YAlGa2N4 (No. 82), uniaxial [001] strain of +1.6% by HSE06@PBE → computed minimum direct band gap 3.689 eV
LaAlO3 (Imma), +1.2% biaxial strain in the (001) plane by HSE06@PBE → computed minimum direct band gap 5.527 eV; vs experiment: unstrained LaAlO3 (perovskite, R-3c): band gap 5.6 eV
In2O3 (indium oxide) (No. 164) by DFT (PBEsol) (remark: doubtful) → computed minimum direct band gap 0.691 eV; vs experiment: In2O3 (cubic, Ia-3): band gap 2.8 eV
InAl3O6 (R-3) by r2SCAN0 → computed minimum direct band gap 6.978 eV